Simulation summary

According to r2SCAN, Ni6SbO8 (Fm-3m) has an atomic volume of 10.2 Å3/atom.
At the r2SCAN level, ErScZr2Ru4 (P4mm) shows an atomic volume of 17.4 Å3/atom.
At the r2SCAN level, NaCaGa3P4 (Pmm2) shows a rigidity modulus of 47 GPa and a tensile modulus of 115 GPa.
At the r²SCAN+rVV10 level, RbCd7Tl3In3Sb13 (R3m) shows a rigidity modulus of 18 GPa and a tensile modulus of 46 GPa.